compound; space group; case; method; result
tetragonal Ba3BeN2O; P4/mmm; -; r2SCAN; frequency of the lowest Γ-point optical mode (negative values denote imaginary frequencies) 36.12 cm-1
tetragonal RbCsZnO2; I4mm; -; LDA; enthalpy of formation -1.41 eV per atom
cubic aluminum vanadate; F-43m; -2% isotropic strain within the (001) plane; MS2; "strain-induced change in total energy 4.103 meV per atom; ⟨σ∥⟩ (tension positive) -1.532 GPa"
CdCN2; R-3m; +3.6% shear strain between [11-20] and [1-100]; r²SCAN+D3(BJ); "frequency of the lowest Γ-point optical mode (negative values denote imaginary frequencies) 191.7 cm-1; average high-frequency dielectric constant 4.154; polarization-averaged long-wavelength refractive index 2.038"